First-principles data

formula  symmetry  method  result
TaIr5Ga4  P4/mmm  DFT (r2SCAN)  mean Bader basin volume V_Bader of Ta 13.0 Å3; mean Bader basin volume V_Bader of Ir 18.1 Å3; mean Bader basin volume V_Bader of Ga 9.7 Å3
YCo3Al2  P6/mmm  DFT (r2SCAN)  mean Bader basin volume V_Bader of Y 14.8 Å3; mean Bader basin volume V_Bader of Co 18.7 Å3; mean Bader basin volume V_Bader of Al 9.2 Å3
Tl2O  R-3m  r2SCAN+rVV10  mean Bader basin volume V_Bader of Tl 27.4 Å3; mean Bader basin volume V_Bader of O 13.0 Å3
FrSc5Se8  C2/m  r2SCAN+rVV10  mean Bader basin volume V_Bader of Fr 39.5 Å3; mean Bader basin volume V_Bader of Sc 10.7 Å3; mean Bader basin volume V_Bader of Se 33.6 Å3
Sr2AgAu3Ge4  P-4m2  DFT (r2SCAN)  mean Bader basin volume V_Bader of Sr 18.9 Å3; mean Bader basin volume V_Bader of Ag 20.7 Å3; mean Bader basin volume V_Bader of Au 25.8 Å3; mean Bader basin volume V_Bader of Ge 19.8 Å3
Mg4Zn2In  R-3m  DFT (r2SCAN)  mean Bader basin volume V_Bader of Mg 8.4 Å3; mean Bader basin volume V_Bader of Zn 38.4 Å3; mean Bader basin volume V_Bader of In 34.5 Å3
Sr2Au4ZnGa3  P-4m2  DFT (r2SCAN)  mean Bader basin volume V_Bader of Sr 18.9 Å3; mean Bader basin volume V_Bader of Au 27.2 Å3; mean Bader basin volume V_Bader of Zn 15.9 Å3; mean Bader basin volume V_Bader of Ga 16.9 Å3
LiMgAuSn  F-43m  DFT (r2SCAN)  mean Bader basin volume V_Bader of Li 3.7 Å3; mean Bader basin volume V_Bader of Mg 6.8 Å3; mean Bader basin volume V_Bader of Au 33.1 Å3; mean Bader basin volume V_Bader of Sn 29.1 Å3
Ni2CuB2  P4/mbm  DFT (r2SCAN)  mean Bader basin volume V_Bader of Ni 9.1 Å3; mean Bader basin volume V_Bader of Cu 9.6 Å3; mean Bader basin volume V_Bader of B 7.3 Å3
MgZn4O5  P3m1  DFT (r2SCAN)  mean Bader basin volume V_Bader of Mg 5.0 Å3; mean Bader basin volume V_Bader of Zn 10.5 Å3; mean Bader basin volume V_Bader of O 14.2 Å3
La14AlBi  P4/mmm  DFT (r2SCAN)  mean Bader basin volume V_Bader of La 33.8 Å3; mean Bader basin volume V_Bader of Al 38.2 Å3; mean Bader basin volume V_Bader of Bi 44.1 Å3
Co2P5O15  P2/c  r2SCAN+U  mean Bader basin volume V_Bader of Co 8.5 Å3; mean Bader basin volume V_Bader of P 2.8 Å3; mean Bader basin volume V_Bader of O 15.5 Å3